Q: What does HSE06 ΔSCF on r2SCAN+rVV10 geometries give for a C atom (in C2H5Al; bonded to 2 H, C and Al) of the adsorbed product of the step O-H* + O-AlEt2* → (O)2AlEt* + C2H6 (earlier: AlEt3 monomer binds at O-H and loses Et as C2H6) on amorphous SiO2 with 4.1 OH per nm² (coverage 0.69 per nm²) (remark: not checked against measurements; one small patch, and a learned potential made the glass; the surface is metastable, as it has a lower form; the product may have lower forms)?
A: The C 1s binding energy minus that of C with bonds to 2 H, C and Al in triethylaluminium vapour is 0.76 eV.